DFT results

| Compound | Symmetry | System | Theory | Remark | Substitution energy [eV] |
|---|---|---|---|---|---|
| La1 Ru1 Si1 | P4/nmm, no. 129 | Ni dopant on a Ru site, 1 out of 8 | PBE | doubtful: it includes the strain energy of another functional's geometry | 0.15 |
| Hf3 N4 Ti1 | Pm-3m, no. 221 | O dopant on a N site (next to 4 Hf and 2 Ti), 1 out of 16 | LAK | doubtful: it includes the strain energy of another functional's geometry | -1.40 |
| Mo3 Na1 Se3 | P63/m, no. 176 | Li dopant on a Na site, 1 out of 4 | PBEsol | - | 0.28 |
| NiAs-type manganese selenide | - | Co dopant on a Mn site, 1 out of 18 | PBE | - | 1.10 |
| Hf2 I1 Mg1 N3 | P4/mmm, no. 123 | Bi dopant on a Mg site, 1 out of 4 | PBEsol | doubtful: it includes the strain energy of another functional's geometry | 6.45 |
| Mo1 S4 Zr1 | R3m, no. 160 | Hf dopant on a Zr site, 1 out of 4 | PET-OMat-S (machine-learned potential) | doubtful: it includes the strain energy of another functional's geometry | -0.08 |
| MgSiO3 | Imm2 | Ge substituting for Si (site 1 of 2), 1 in 6 | r2SCAN | doubtful: it includes the strain energy of another functional's geometry | 3.20 |
| AlNbO4 (aluminum niobate) | Pbcn, no. 60 | Cl dopant on an O site (next to 1 Al and 2 Nb), 1 out of 32 | PBE | doubtful: it includes the strain energy of another functional's geometry | 3.90 |
| W3GeSi5 | Fmm2 | Ga substituting for Si (next to 3 Ge, 2 Si and 5 W), 1 in 15 | PBE | - | 0.46 |
| Cd2 Hg1 S5 Zn2 | R3m, no. 160 | Cu dopant on a Zn site (site 2 of 2), 1 out of 8 | MACE-MPA-0 (machine-learned potential) | - | 1.30 |
| Ba2 O6 Sn1 Zr1 | P4/mmm, no. 123 | Nb dopant on a Zr site, 1 out of 4 | r2SCAN | - | 2.85 |
| Al4 Co1 Ni3 | Im-3m, no. 229 | Si dopant on an Al site, 1 out of 16 | r2SCAN | doubtful: it includes the strain energy of another functional's geometry | 0.41 |
| Al3 In1 O8 Zn2 | Cm, no. 8 | Li dopant on a Zn site (site 2 of 2), 1 out of 4 | MACE-MPA-0 (machine-learned potential) | - | -0.02 |
| 4H-zinc sulfide | - | Ga dopant on a Zn site (site 1 of 2), 1 out of 16 | PBEsol+D3 | doubtful: it includes the strain energy of another functional's geometry | 1.44 |
| Al2 Ga1 In1 O6 | R3, no. 146 | Cd dopant on an In site, 1 out of 4 | PET-OMat-S+D3(BJ) (machine-learned potential) | - | 2.28 |
| In2Ge2O7 | Fd-3m | Sn substituting for In, 1 in 8 | PBE | doubtful: it includes the strain energy of another functional's geometry | 1.04 |
| Ge2 Si3 Sn1 | P3m1, no. 156 | B dopant on a Si site (next to 3 Si and 1 Sn), 1 out of 12 | PET-OMAD-S (machine-learned potential) | - | 0.72 |
| Co1 Ni3 Si8 | Pm-3m, no. 221 | Mn dopant on a Ni site, 1 out of 6 | PET-OMat-S (machine-learned potential) | - | 0.56 |
| Cd8 Se5 Te3 | Cm, no. 8 | S dopant on a Se site (site 1 of 5), 1 out of 10 | MACE-MPA-0+D3(BJ) (machine-learned potential) | - | -0.12 |
| NaAlI4 (sodium tetraiodoaluminate) | Pnma, no. 62 | Mg dopant on a Na site, 1 out of 4 | r2SCAN | - | 2.48 |
| La1 O4 Rb1 Ti1 | I4mm, no. 107 | P dopant on an O site (5-fold site), 1 out of 20 | PBEsol | - | 6.23 |
| Cd2 Se1 Te1 | P-4m2, no. 115 | Ga dopant on a Cd site, 1 out of 16 | r2SCAN | doubtful | 1.04 |
| Ge3 Sn1 | P3m1, no. 156 | Sb dopant on a Ge site (next to 4 Ge), 1 out of 27 | r2SCAN | - | 0.51 |
| As1 I1 Rh1 | P3m1, no. 156 | Ge dopant on an As site, 1 out of 9 | rev-vdW-DF2 | doubtful: it includes the strain energy of another functional's geometry | 0.19 |
| Al3 Ni1 Pt1 Rh1 | C2, no. 5 | Ag dopant on a Ni site, 1 out of 4 | PBE | doubtful: it includes the strain energy of another functional's geometry | 1.31 |
| GeCS4 | I-4 | In substituting for Ge, 1 in 5 | PBEsol | doubtful | 0.57 |
| Hg1 S2 Zn1 | P3m1, no. 156 | Ag dopant on a Hg site (site 1 of 2), 1 out of 8 | PBEsol | - | 0.53 |
| GeSe (germanium selenide) | - | Pb dopant on a Ge site in a sheet, 1 out of 16 | MACE-MPA-0 (machine-learned potential) | doubtful: it relaxed to a cell whose proportions differ from the given one's by over 8% | -0.47 |
| Hf1 Si4 Ti3 | Pm, no. 6 | Sc dopant on a Hf site, 1 out of 4 | PBEsol | - | 0.09 |
| MgPb2 | P-6m2 | Sb substituting for Pb (next to 6 Mg and 6 Pb), 1 in 16 | PET-OMAD-S (machine-learned potential) | - | -0.11 |
| YSc2AlN4 | Cm | O substituting for N (next to 1 Al, 4 Sc and 1 Y), 1 in 16 | LDA | doubtful: it includes the strain energy of another functional's geometry | -3.09 |
| zinc-blende SiGe | - | Bi dopant on a Si site, 1 out of 16 | LDA | - | 1.35 |